Calculated properties

[PET-OMat-S (machine-learned potential)] NiSeS (P2_1/c), (001) facet, 8.6 Å thin film: surface energy = 0.22 J/m²